Computed values

[DFT (PBEsol)] cubic BaAsO3 [Fm-3m, No. 225]: mean electron mass = 0.24 m_e
[DFT (r2SCAN)] monoclinic Cs2Cu2HfSe4 [C2, No. 5] (remark: doubtful: the gap is so narrow that the bands may be inverted): mean electron mass = 1.80 m_e
[vdW-DF-cx] monoclinic In2Ga3P4As [Cm, No. 8], at 2 GPa: mean electron mass = 0.08 m_e
[hybrid DFT (HSE06)] rhombohedral Sn3PtS7Te [R3m, No. 160], +2% uniaxial strain along [0001]: mean electron mass = 0.49 m_e